Calculated properties

Calculations on one Kr atom in a-BN with sp² hybridization (energetically preferred site in one glass model, centered 3.07 Å from the nearest atom of the unperturbed network, closest approach Kr–B at 3.14 Å) with rev-vdW-DF2 on r2SCAN+rVV10 geometries (remark: not checked against measurements; the glass is a bond-switching model) yield a solution energy (from the free gas, negative if bound) of -0.26 eV. Calculations on one Al interstitial in carbon-doped oxide (SiCOH) with a methyl-to-Si ratio of 1/3 (total charge +1, E_F halfway between the band edges, sample mean over cells with the metal at each cell's lowest-energy site) with r2SCAN (remark: not checked against measurements; the glass is a bond-switching model) yield a solution energy (against bulk Al) of 0.72 eV and a solution energy (against a free Al atom) of -2.86 eV. Calculations on an extra K atom in amorphous SrTiO3 (charge +1, Fermi level at mid-gap, mean over cells' lowest sites) with r2SCAN (remark: not checked against measurements; a learned potential made the glass) yield a solution energy (against bulk K) of -1.80 eV and a solution energy (against a free K atom) of -2.65 eV. Calculations on an extra Ir atom in amorphous Ru70Ta30 (relaxed from the largest voids, mean over sites) with r2SCAN (remark: not checked against measurements; a learned potential made the glass) yield a solution energy (against bulk Ir) of -0.36 eV and a solution energy at the easiest hop's saddle (against bulk Ir) of 1.58 eV. Calculations on one H2O molecule in amorphous phase of HfSiO4 (energetically preferred site in one glass model, centered 2.46 Å from the nearest atom of the unperturbed network, closest approach H–O at 1.72 Å) with r2SCAN+rVV10 (remark: not checked against measurements; a learned potential made the glass; for the intact gas, which may also react with the glass) yield a solution energy (from the free gas, negative if bound) of -1.80 eV and a zero-point correction to the solution energy of 0.12 eV. With HSE06 on r2SCAN geometries, we obtain for an extra Ru atom in amorphous SiOCN with 11% H (charge 0, mean over cells' lowest sites) (remark: not checked against measurements; the glass is a bond-switching model) a solution energy (against a free Ru atom) of -2.65 eV. Calculations on an interstitial molybdenum atom in Ti2AlC in P6_3/mmc with PBEsol on r2SCAN geometries (remark: not checked against measurements) yield a solution energy (against bulk Mo) of 2.28 eV. With r2SCAN, we obtain for Cu on B's site in HfB2 in P6/mmm (rich limits set by the pure elements or spontaneous vacancies, ignoring other compounds) (remark: not checked against measurements; may not be converged with the cell's size) a solution energy (Hf-rich, Cu from bulk Cu) of 0.79 eV and a solution energy (B-rich, Cu from bulk Cu) of 2.40 eV. With RPBE on r2SCAN geometries, we obtain for an aluminum-on-carbon substitution in titanium silicon carbide in P6_3/mmc (remark: not checked against measurements) a solution energy (against bulk Al and diamond) of 5.38 eV. Calculations on an interstitial oxygen atom in pentatitanium trisilicide in P6_3/mcm (most favorable position, O 6-fold coordinated by Ti, with respect to O in gaseous O2) with r2SCAN+rVV10 on rescaled r2SCAN geometries (remark: not checked against measurements) yield a solution energy (without zero-point energy) of -5.88 eV and a solution energy (with zero-point energy from r2SCAN) of -5.86 eV. Calculations on interstitial Ru in Hf in P63/mmc with r2SCAN (remark: not checked against measurements) yield a solution energy (against bulk Ru) of 1.49 eV. With HSE06 on r2SCAN geometries, we obtain for an K atom inserted into amorphous Si4O5N2 (total charge +1, E_F halfway between the band edges, sample mean over cells with the metal at each cell's lowest-energy site) (remark: not checked against measurements; a learned potential made the glass) a solution energy (against a free K atom) of -2.87 eV.